Simulation summary

| Compound | Case | Functional | Remark | Result |
|---|---|---|---|---|
| low-density amorphous structure of InGaZnO₄ at 5.24 grams per cubic centimetre | O atom (bonded to 2 In and 2 Zn; 3.53 Å from the defect) at interstitial H (charge +1; as a hydroxyl; nearest metals Zn at 2.5 Å, Zn at 2.6 Å, Zn at 2.6 Å, In at 2.7 Å and In at 3.2 Å) | LAK on r²SCAN geometries | such values missed their lab check; a learned potential made the glass; includes a lasting rearrangement of the glass | electric quadrupole coupling constant C_Q of the O-17 nucleus -1.54 MHz |
| amorphous In-Ga-Zn oxide (In:Ga:Zn = 2:2:1) | O atom (bonded to 1 In, 2 Ga and 1 Zn; 3.40 Å from the defect) at interstitial H (charge -1; as a hydroxyl; nearest metals Ga at 2.4 Å, Zn at 2.4 Å, Ga at 2.6 Å, In at 2.8 Å and Zn at 2.9 Å) | DFT (r2SCAN) | such values missed their lab check; a learned potential made the glass; it may ionize in a larger cell; metals trap two of the electrons, and in HSE06 such forms are almost never as stable as charge +1 | electric quadrupole coupling constant C_Q of the O-17 nucleus -3.21 MHz; quadrupolar asymmetry 0.79 |